Calculated properties

Task: estimate the r2SCAN meta-GGA result for Au₂MoO₆ in P4₂/mnm.
Answer: magnetic moment per atom 0.00 Bohr magnetons per atom

Q: What does HSE06+D3 give for HgCdSe₂ in I-42d?
A: The magnetic moment per atom is 0.00 Bohr magnetons per atom.

Task: estimate the HSE06 hybrid DFT result for Ca₃MoO₅ in Cc (remark: the magnetic order is undecided).
Answer: magnetic moment per atom 0.22 Bohr magnetons per atom

Task: estimate the r2SCAN+rVV10 result for CoSi₂Bi in Pmmn.
Answer: magnetic moment per atom 0.00 Bohr magnetons per atom

Q: What does r2SCAN meta-GGA give for cobalt pernitride (CoN₂) in Pa-3?
A: The magnetic moment per atom is 0.00 Bohr magnetons per atom.

Task: estimate the r2SCAN meta-GGA result for Pt₂Au₂ZrO₅ in Pmn2₁.
Answer: magnetic moment per atom 0.00 Bohr magnetons per atom

Task: estimate the r2SCAN meta-GGA result for Sr2Ag2O3 in Cc.
Answer: magnetic moment per atom 0.00 Bohr magnetons per atom

Q: What does r2SCAN meta-GGA give for Pb₁₁Mg₁₈O₄₀ in C2/m?
A: The magnetic moment per atom is 0.00 Bohr magnetons per atom.

Task: estimate the r2SCAN+rVV10 result for Ag3AlP2 in P21.
Answer: magnetic moment per atom 0.00 Bohr magnetons per atom

Task: estimate the r2SCAN meta-GGA result for MnScN2 in Pmmn.
Answer: magnetic moment per atom 0.00 Bohr magnetons per atom

Task: estimate the r2SCAN meta-GGA result for Sr₃ZrO₅ in C2/m.
Answer: magnetic moment per atom 0.00 Bohr magnetons per atom

Task: estimate the r2SCAN meta-GGA result for Ce₃EuErN₅ in P-1 (remark: 4f moments left out; the magnetic order is undecided).
Answer: magnetic moment per atom 0.00 Bohr magnetons per atom

Task: estimate the r2SCAN meta-GGA result for AgZrNS in Pmmn.
Answer: magnetic moment per atom 0.00 Bohr magnetons per atom

Task: estimate the r2SCAN meta-GGA result for CuGaO₃ in Immm.
Answer: magnetic moment per atom 0.00 Bohr magnetons per atom

Q: What does r2SCAN meta-GGA give for CrCoP in P-62m?
A: The magnetic moment per atom is 0.00 Bohr magnetons per atom.

Q: What does GGA-PBEsol give for Ta₃Fe₃BiSb₂ in P3m1?
A: The magnetic moment per atom is 0.00 Bohr magnetons per atom.

Task: estimate the r2SCAN meta-GGA result for Ca2Au2O3 in Pmm2 (remark: the magnetic order is undecided).
Answer: magnetic moment per atom 0.00 Bohr magnetons per atom

Q: What does r2SCAN meta-GGA give for γ-manganese selenide?
A: The magnetic moment per atom is 0.00 Bohr magnetons per atom.

Q: What does r2SCAN meta-GGA give for AgSnF₅·H₂O in Pc?
A: The magnetic moment per atom is 0.00 Bohr magnetons per atom.

Q: What does HSE06 hybrid DFT give for Cu₂FeF₆ in P2₁/c?
A: The magnetic moment per atom is 0.00 Bohr magnetons per atom.

Task: estimate the r2SCAN+U result for BaCoPtO₄ in Cm.
Answer: magnetic moment per atom 0.00 Bohr magnetons per atom

Task: estimate the r2SCAN+rVV10 result for ScInSe₃ in P2₁/m.
Answer: magnetic moment per atom 0.00 Bohr magnetons per atom

Task: estimate the r2SCAN meta-GGA result for Cs₃Rb₂Au₅ in R-3m.
Answer: magnetic moment per atom 0.00 Bohr magnetons per atom

Q: What does r2SCAN+rVV10 give for CuRu₂OI₆ in P2/c (remark: the magnetic order is undecided)?
A: The magnetic moment per atom is 0.08 Bohr magnetons per atom.